DFT results

DFT-HSE06 predicts that an O3≡Si• dangling bond near the SiO2/Si0.75Ge0.25(110) interface, with the Si0.75Ge0.25 pseudomorphically strained to Si (4.3 Å into the amorphous SiO2 from interface 2, total charge 0, reaction: Si• + NH3 → Si-NH2 + H) (remark: one path at one site in one model; the bonds that change differ from those named; an end point may not be fully relaxed; the products have a lower arrangement; not checked against measurements) has an energy of the final state with respect to the neutral dangling bond plus free NH3 of 0.07 eV.

HISS gives a Si dangling bond (backed by three Si, a model of the Pb1 centre) near the interface of Si4O5N2 on Si(001) (1.0 Å into the Si from interface 2, total charge 0, reaction: Si• + NH3 → Si-NH2 + H) (remark: one path at one site in one model; the bonds that change differ from those named; the released atom ends up bonded, not free; not checked against measurements) an energy of the final state with respect to the neutral dangling bond plus free NH3 of 0.64 eV.

DFT-r2SCAN gives a silicon dangling bond back-bonded to one oxygen and two germanium atoms near the interface of HfO2/SiO2 on Si0.75Ge0.25(001) biaxially strained to match silicon (0.4 Å into the Si0.75Ge0.25 from interface 4, the lower (001) face of Si0.75Ge0.25 against SiO2, total charge 0, reaction: Si• + NH3 → Si-NH2 + H) (remark: one path at one site in one model; the bonds that change differ from those named; the end was held apart, and is no minimum; the released atom ends up bonded, not free; not checked against measurements) an energy of the final state with respect to the neutral dangling bond plus free NH3 of -0.01 eV.

r2SCAN+rVV10 gives the AsGaIn≡As• defect near the interface of Al2O3 on As-ended In0.5Ga0.5As(001) (1.4 Å into the In0.5Ga0.5As from interface 2, the lower As-terminated (001) face of In0.5Ga0.5As against Al2O3, total charge 0, reaction: As• + NH3 → As-NH2 + H) (remark: one path at one site in one model; the bonds that change differ from those named; the released atom ends up bonded, not free; the products have a lower arrangement; not checked against measurements) an energy of the final state with respect to the neutral dangling bond plus free NH3 of -0.79 eV.

LC-ωPBE predicts that a Si dangling bond (backed by three Si, a centre of the Pb family) near the interface of SiO2 on Si(110) (0.9 Å into the Si from interface 1, total charge 0, reaction: Si• + NH3 → Si-NH2 + H) (remark: one path at one site in one model; the released atom ends up bonded, not free; an end point may not be fully relaxed; not checked against measurements) has an energy of the final state with respect to the neutral dangling bond plus free NH3 of 0.54 eV.

LC-ωPBE predicts that an O3≡Ge• dangling bond near the GeO2/Ge(001) interface (3.7 Å into the amorphous GeO2 from interface 2, total charge 0, reaction: Ge• + NH3 → Ge-NH2 + H) (remark: one path at one site in one model; the bonds that change differ from those named; an end point may not be fully relaxed; the end is hardly a minimum; the products have a lower arrangement; not checked against measurements) has an energy of the final state with respect to the neutral dangling bond plus free NH3 of 1.25 eV.